{"formula": "orthorhombic La2Sr3K2O7", "sg": "Immm, no. 71", "case": "uniaxially strained by +2.4% along [100]", "xc": "PET-OMAD-S (machine-learned potential)", "average volume per atom [Å3/atom]": 18}
{"formula": "cubic beryllium carbide", "sg": "Fm-3m, no. 225", "case": "uniaxially strained by -0.75% along [111]", "xc": "DFT-r2SCAN", "directional harmonic mean hole mass ⟨1/mh*⟩⁻¹ [m₀]": 0.298, "energy difference ΔE with respect to the unstrained lattice [meV/atom]": 0.571, "uniaxial tensile stress (negative in compression) [GPa]": -3.667}